{"compound": "HfZrB", "space_group": "P2/m", "system": "(001) biaxial strain, ε = +0.8%", "method": "r2SCAN meta-GGA", "density of states within about 0.4 eV of the Fermi energy [states/eV per atom]": 0.561, "strain-induced change in total energy [meV per atom]": 2.081, "mean in-plane stress σ∥ (positive = tensile) [GPa]": 2.506}
{"compound": "Ti8MoWCo6", "space_group": "I4/mmm", "method": "GGA-PBEsol", "density of states within about 0.4 eV of the Fermi energy [states/eV per atom]": 1.007}
{"compound": "V3HfSSe7", "space_group": "Cm", "method": "HSE06 hybrid DFT", "density of states within about 0.4 eV of the Fermi energy [states/eV per atom]": 0.210, "spin polarisation in the vicinity of the Fermi level [%]": 53.77, "maximum local spin moment [Bohr magnetons]": 1.611}
{"compound": "In6NSb5", "space_group": "Pmmm", "method": "GGA-PBEsol", "density of states within about 0.4 eV of the Fermi energy [states/eV per atom]": 0.521}
{"compound": "In2B4PSb5", "space_group": "P3m1", "system": "-1.5% biaxial strain in the (0001) plane", "method": "HLE17", "density of states within about 0.4 eV of the Fermi energy [states/eV per atom]": 0.312}
{"compound": "Hf8Ir4As3P", "space_group": "Cm", "method": "DFT-LDA", "density of states within about 0.4 eV of the Fermi energy [states/eV per atom]": 0.599}
{"compound": "La2NiSb", "space_group": "Pnma", "method": "DFT-LDA", "density of states within about 0.4 eV of the Fermi energy [states/eV per atom]": 0.834}
{"compound": "Ta2Nb2MoP5", "space_group": "P-6m2", "system": "P-6m2 order with 13% unlike pairs", "method": "MS1", "density of states within about 0.4 eV of the Fermi energy [states/eV per atom]": 0.287}
{"compound": "Hf9Ta2NbO3", "space_group": "P-3m1", "system": "under uniaxial strain of -2.25% in the [0001] direction, other dimensions fixed", "method": "r2SCAN meta-GGA", "density of states within about 0.4 eV of the Fermi energy [states/eV per atom]": 0.545, "strain-induced change in total energy [meV per atom]": 9.506, "σ (uniaxial, tension positive) [GPa]": -7.699}
{"compound": "CuBi2S4", "space_group": "C2/m", "method": "HSE06 hybrid DFT", "density of states within about 0.4 eV of the Fermi energy [states/eV per atom]": 0.357}
{"compound": "Pt3PbSb2", "space_group": "Cmcm", "method": "SOGGA11", "density of states within about 0.4 eV of the Fermi energy [states/eV per atom]": 0.448}
{"compound": "La3Pd4Ga4", "space_group": "Immm", "method": "GGA-PBEsol", "density of states within about 0.4 eV of the Fermi energy [states/eV per atom]": 0.750}
{"compound": "NbW2MoS8", "space_group": "P3m1", "system": "uniaxial strain ε = -2.4% along [1-100]", "method": "rev-vdW-DF2", "density of states within about 0.4 eV of the Fermi energy [states/eV per atom]": 0.203}
{"compound": "Ba3Ni2O6", "space_group": "I4/mmm", "method": "r2SCAN meta-GGA", "remark": "doubtful: the average over energy may be far from the value at the Fermi level itself, and can even change the other way", "density of states within about 0.4 eV of the Fermi energy [states/eV per atom]": 0.542}
{"compound": "In4Ga2N5As", "space_group": "P3m1", "method": "DFT-LDA", "density of states within about 0.4 eV of the Fermi energy [states/eV per atom]": 0.194}
{"compound": "Ti2NbMoSe8", "space_group": "Cm", "method": "r²SCAN+rVV10", "density of states within about 0.4 eV of the Fermi energy [states/eV per atom]": 0.413, "spin polarisation in the vicinity of the Fermi level [%]": 9.42, "maximum local spin moment [Bohr magnetons]": 0.728}
{"compound": "CoNi4Si10", "space_group": "C2/m", "system": "-3% uniaxial strain along [001], other dimensions held", "method": "DFT-LDA", "density of states within about 0.4 eV of the Fermi energy [states/eV per atom]": 0.226}
{"compound": "Ti5Ir6Al", "space_group": "Immm", "method": "HSE06 hybrid DFT", "density of states within about 0.4 eV of the Fermi energy [states/eV per atom]": 0.374}
{"compound": "Ti7Mo6", "space_group": "R-3m", "system": "(0001) biaxial strain, ε = +0.75%", "method": "r2SCAN meta-GGA", "density of states within about 0.4 eV of the Fermi energy [states/eV per atom]": 1.038, "strain-induced change in total energy [meV per atom]": 1.572, "mean in-plane stress σ∥ (positive = tensile) [GPa]": 2.285}
{"compound": "Co5Pd2", "space_group": "Immm", "system": "alternating spin-up and spin-down (110) planes", "method": "GGA-PBEsol", "density of states within about 0.4 eV of the Fermi energy [states/eV per atom]": 1.901, "maximum local spin moment [Bohr magnetons]": 1.392}
{"compound": "Ga2AlN2Sb", "space_group": "P63mc", "system": "at 1.5 GPa", "method": "HSE06+D3(BJ)", "remark": "doubtful", "density of states within about 0.4 eV of the Fermi energy [states/eV per atom]": 0.134}
{"compound": "BaTaO3", "space_group": "Pm-3m", "method": "r2SCAN meta-GGA", "density of states within about 0.4 eV of the Fermi energy [states/eV per atom]": 0.238}
{"compound": "NiWSe4", "space_group": "P2/c", "system": "uniaxial strain ε = +0.75% along [100]", "method": "HISS", "density of states within about 0.4 eV of the Fermi energy [states/eV per atom]": 0.453}
{"compound": "C4H8N2Se4", "space_group": "C2/m", "method": "rVV10", "density of states within about 0.4 eV of the Fermi energy [states/eV per atom]": 0.144}